WC gives Na$_{2}$LiFeH$_{6}$ (P$\bar{3}$m1) an average DOS within approximately ±0.2 eV of the Fermi level of 0.559 states/eV per atom, a degree of spin polarisation around E$_{F}$ of -100 % and a largest local magnetic moment (spin contribution) of 1.025 μB.
r2SCAN gives CaPdSn (P2$_{1}$/c) a Hill-averaged Poisson ratio of 0.380, a longitudinal sound speed in the polycrystalline material of 3.390 km s⁻¹, a transverse sound velocity v$_{t}$ of the polycrystalline aggregate of 1.493 km s⁻¹ and a Θ$_{D}$ (elastic) of 173.0 K.
HSE06 gives NbNi$_{7}$ (Fm$\bar{3}$m) (remark: doubtful: the cells may be in different spin or electronic states, so their differences needn't come from the stated change) a magnetization M of 0.6 μB/atom.
PBEsol+DMFT gives B1-MoN (Fm$\bar{3}$m) a largest local d moment surviving at long times in the paramagnet of 0.216 μB, a maximum short-time (τ = 0) d-shell moment of 1.711 μB and an effective mass enhancement of 1.229.
WC predicts that Ag2CuIn9 (C2/m) has a calculated bandgap of 0.0 eV.
r2SCAN gives ordered AlP$_{0.5}$As$_{0.5}$ (P$\bar{3}$m1) an a-axis length of 3.663 angstrom, a c of 23.38 angstrom, a mass per unit volume of 3.910 g/cm^3 and a mean distance to the closest neighbouring atom of 2.560 angstrom.
MACE-MPA-0 (machine-learned potential) predicts that Cd$_{6}$SSe$_{4}$Te (P3m1) has a bulk elastic modulus of 39 GPa.
r2SCAN gives Cu$_{2}$ZnSiS$_{3}$Te (Cc) a m$_{e}$* of 0.24 m₀.
rVV10 predicts that Bi2Te3-type In$_{2}$Te$_{3}$ has an average DOS within approximately ±0.2 eV of the Fermi level of 0.311 states/eV per atom.
PBEsol predicts that BaSrZr2O6 (Amm2) has a cell volume per atom of 14 Å3/atom.
MACE-MPA-0 (machine-learned potential) predicts that Cd2HgO3 (Imm2) has a bulk elastic modulus of 87 GPa.
PET-OMat-S (machine-learned potential) gives ZrNb (Pmm2) (on the lattice of TaNb) a bulk elastic modulus of 168 GPa.
PET-OMat-S (machine-learned potential) gives Ti$_{3}$Nb$_{3}$Pd$_{2}$ (R32) a lowest zone-center optical phonon frequency (negative if imaginary) of 109.4 cm⁻¹.
B3LYP predicts that Mg2SnCdSe4 (C2/m) (+1.5% biaxial strain in the (010) plane, other dimensions held) has a calculated bandgap of 1.2 eV.
PBEsol+DMFT gives BaRh$_{3}$Zn$_{2}$ (P6/mmm) (-1.2% biaxial strain in the (0001) plane) a largest local d moment surviving at long times in the paramagnet of 0.151 μB, a maximum short-time (τ = 0) d-shell moment of 1.095 μB and an effective mass enhancement of 1.289.
As measured, UAsSe (P4/nmm) has an ordered moment of 1.36 μB (for U, neutron diffraction). r2SCAN gives UAsSe (P4/nmm) an average DOS within approximately ±0.2 eV of the Fermi level of 0.697 states/eV per atom, a degree of spin polarisation around E$_{F}$ of 81.21 % and a largest local magnetic moment (spin contribution) of 2.538 μB.
Measurements on BiFeO3 (perovskite) find a saturation moment per atom of 0.01 μB (in a saturating field, 5 K, weak ferromagnetism of canted antiferromagnet, epitaxial film, SQUID magnetometry). mTASK predicts that R-phase BiFeO$_{3}$ (+2% biaxial strain in the (11-20) plane, other dimensions held) has a magnetization M of 0.0 μB/atom.
SevenNet-l3i5 (machine-learned potential) gives Zr$_{3}$Ga$_{5}$ (Pmmm) (remark: doubtful: it relaxed to a cell whose proportions differ from the given one's by over 8%; without LO-TO splitting) a highest Γ-point phonon frequency of 213 cm⁻¹.
PBEsol gives Ba$_{2}$OHI (C2/m) (remark: doubtful: it relaxed to a cell whose proportions differ from the given one's by over 8%) a calculated bandgap of 2.8 eV.
AM05 gives La$_{2}$W (I4/mmm) (remark: doubtful: it includes the strain energy of another functional's geometry) a ΔE$_{f}$ of 0.6 eV atom⁻¹.
PBEsol predicts that K$_{4}$OBr$_{2}$ (I4/mmm) (+1% uniaxial strain along [110]) has an energy relative to the unstrained structure of 0.173 meV atom⁻¹ and an applied uniaxial stress (σ > 0 for tension) of 0.211 GPa.
r2SCAN predicts that Sr4MgS5 (I4/mmm) has an elastic modulus C$_{13}$ of 21.96 GPa, an elastic modulus C$_{33}$ of 123.0 GPa, an elastic modulus C$_{44}$ of 29.11 GPa, a Hill-averaged Poisson ratio of 0.228, a longitudinal sound speed in the polycrystalline material of 5.461 km s⁻¹ and a transverse sound velocity v$_{t}$ of the polycrystalline aggregate of 3.241 km s⁻¹.
PET-OMat-S (machine-learned potential) predicts that Co$_{4}$Pd (I4/mmm) has a cell volume per atom of 12 Å3/atom.
rev-vdW-DF2 gives SnV$_{3}$S$_{5}$Te$_{3}$ (P3m1) a ΔE$_{f}$ of -0.6 eV atom⁻¹.
PBEsol gives Mo3Re5 (P4/mmm) a ΔE$_{f}$ of 0.2 eV atom⁻¹.
MACE-MPA-0 (machine-learned potential) gives MgNi$_{2}$O$_{3}$ (C2/c) (remark: not the ground state) a cell volume per atom of 10 Å3/atom.
LDA gives LiZnBN$_{2}$ (I$\bar{4}$m2) an elastic modulus C$_{13}$ of 93.04 GPa, an elastic modulus C$_{33}$ of 250.8 GPa, an elastic modulus C$_{44}$ of 7.36 GPa, a Hill-averaged Poisson ratio of 0.397, a longitudinal sound speed in the polycrystalline material of 6.612 km s⁻¹ and a transverse sound velocity v$_{t}$ of the polycrystalline aggregate of 2.729 km s⁻¹.
PBEsol gives Hf$_{3}$V$_{2}$C$_{4}$N (R3m) a calculated bandgap of 0.0 eV.
rVV10 gives ordered Na$_{0.5}$Li$_{0.5}$VS$_{2}$ (P$\bar{3}$m1) a ΔE$_{f}$ of -1.2 eV atom⁻¹.
PBEsol predicts that Ti$_{2}$Ag (Cmmm) has a cell volume per atom of 16 Å3/atom.
revTPSS gives TaCrW$_{2}$C$_{3}$ (R3m) an average DOS within approximately ±0.2 eV of the Fermi level of 0.553 states/eV per atom.
mBJ gives BaAg$_{2}$SiO$_{3}$Se (Cmm2) a hole conductivity effective mass (directional harmonic mean) of 1.488 m₀.